{"formula": "Li2PbF6", "sg": "P-31m", "case": "(11-20) surface, 7.6 Å film", "xc": "DFT (LDA)", "remark": "doubtful: it includes the strain energy of another functional's geometry", "γ_surf [J m-2]": 1.16}
{"formula": "MgV2HfO6", "sg": "#146", "xc": "r²SCAN+D3(BJ)-ATM", "maximum atom-resolved spin moment [μ_B]": 1.656}
{"formula": "CrAsTe(001) surface", "sg": "#198", "case": "12.5 Å thick layer", "xc": "DFT-PBEsol", "γ_surf [J m-2]": 0.82}
{"formula": "LuH2Br", "sg": "#166", "case": "nanosheet, 1-layer-thick film", "xc": "r²SCAN+D3(BJ)", "energy of cleavage [J m-2]": 0.27}